{"formula": "ScCu3", "sg": "R-3m", "xc": "DFT (r2SCAN)", "resistivity times mean free path along worst axis [×10⁻¹⁶ Ω m²]": 12.0}
{"formula": "ScMgSn2", "sg": "I4/mmm", "xc": "DFT (r2SCAN)", "resistivity times mean free path along worst axis [×10⁻¹⁶ Ω m²]": 13.3}
{"formula": "YPd7Au4", "sg": "P-1", "xc": "DFT (r2SCAN)", "resistivity times mean free path along worst axis [×10⁻¹⁶ Ω m²]": 24.4}
{"formula": "LaPd2Ge3", "sg": "I4/mmm", "xc": "DFT (r2SCAN)", "resistivity times mean free path along worst axis [×10⁻¹⁶ Ω m²]": 38.2}
{"formula": "Sr6RhBi2", "sg": "P-62m", "xc": "r2SCAN+rVV10", "resistivity times mean free path along worst axis [×10⁻¹⁶ Ω m²]": 209}
{"formula": "Fe3Co5", "sg": "C2", "xc": "DFT (r2SCAN)", "resistivity times mean free path along worst axis [×10⁻¹⁶ Ω m²]": 8.75, "spin polarisation of current [%]": 66}
{"formula": "Pd8In2S", "sg": "P4/mmm", "xc": "DFT (r2SCAN)", "resistivity times mean free path along worst axis [×10⁻¹⁶ Ω m²]": 39.4}
{"formula": "Fe2Co3Zn", "sg": "Cmmm", "xc": "DFT (r2SCAN)", "resistivity times mean free path along worst axis [×10⁻¹⁶ Ω m²]": 13.3, "spin polarisation of current [%]": 95}